r²SCAN on HSE06 geometries predicts that Cl on O's site next to Nb on Zr's site in monoclinic ZrO2 (P21/c) (charge -1, spin 1/2, on the O site with 3 Zr at a mean 2.09 Å, about C1 symmetry, nucleus: Nb with 6 O at 2.12 to 2.34 Å and 1 Cl at 2.39 Å, part of the defect and with the most spin) (remark: not checked against measurements) has an eQV_zz/h of the ⁹³Nb nucleus of 35.3 MHz.